DFT results

Compound & Symmetry & Functional & Remark & Calculated E$_g$ (direct) [eV] & Calculated fundamental gap including spin–orbit effects [eV] & Calculated direct gap E$_g$,dir with spin-orbit coupling included [eV] \\
\hline
erbium copper tungsten oxide ErCuW$_2$O$_8$ & P-1 & hybrid DFT (HSE06) & 4f levels left out & 2.54 & 2.30 & 2.49 \\